Ca2 Ir1 O6 Zn1 in C2/m by r2SCAN meta-GGA -> absolute value of the spin moment μS at the Ir site (SOC included) 1.06 Bohr magnetons, absolute value of the spin moment μS at the O site (SOC included) 0.16 Bohr magnetons
Ir2 Ti3 V3 in R32 by r2SCAN meta-GGA -> absolute value of the spin moment μS at the V site (SOC included) 0.71 Bohr magnetons
PdPtF6 in R-3 by r2SCAN meta-GGA -> absolute value of the spin moment μS at the Pd site (SOC included) 1.38 Bohr magnetons, net spin magnetic moment including spin–orbit interaction 1.98 μB per formula unit
Ba2 Ir3 O12 Sb1 in C2 by r2SCAN meta-GGA -> absolute value of the spin moment μS at the Ir site (SOC included) 0.53 Bohr magnetons
Cl6 Li1 Na1 Pu1 in P-31c by r2SCAN+U -> absolute value of the spin moment μS at the Pu site (SOC included) 3.68 Bohr magnetons, net spin magnetic moment including spin–orbit interaction 3.86 μB per formula unit
Al2 Br6 I2 Ti1 in C2/m by r2SCAN+U+rVV10 -> absolute value of the spin moment μS at the Ti site (SOC included) 1.63 Bohr magnetons
WFeAl in I4mm by r2SCAN meta-GGA -> absolute value of the spin moment μS at the Fe site (SOC included) 1.70 Bohr magnetons
Br8 Co2 Rb1 Sb1 in R-3 by r2SCAN+U+rVV10 -> absolute value of the spin moment μS at the Co site (SOC included) 2.56 Bohr magnetons